Calculated properties

1. ScSeF (space group C2/m), +1.5% biaxial strain in the (001) plane: rVV10 calculated direct gap Eg,dir 1.704 eV
2. TaV2S5Se (space group P3m1): HSE06+D3(BJ) net magnetic moment μ 0.32 μB/atom
3. Zn2HfO4 (space group C2/m): PBEsol electron effective mass m* 0.34 m₀
4. chalcopyrite-type CuPN2, +2.25% uniaxial strain along [110]: PBEsol lowest optical-branch frequency at the BZ center (negative for an imaginary mode) 106.8 cm⁻¹, phonon thermal conductivity along the c-axis at 300 K 12.40 W/(m K)
5. K2MgH3F (space group Immm): r2SCAN length of lattice vector a 3.982 Å, lattice constant b 4.058 Å, cell parameter along the c axis 13.44 Å, ρ 1.904 g/cm^3, ⟨dNN⟩ 2.220 Å, minimum first-shell coordination distance d_min of F 2.029 Å
6. BaZrAsPO8 (space group Cm), -2.4% biaxial strain in the (001) plane: PET-OMAD-S+D3(BJ) (machine-learned potential) atomic volume 14.5 A^3/atom
7. LuAu2GaS4 (space group I-4): SCAN (remark: doubtful: it includes the strain energy of another functional's geometry) formation energy from the elements -0.78 eV per atom
8. CsNa2Bi (space group Pmmn): HSE06 formation energy from the elements -0.45 eV per atom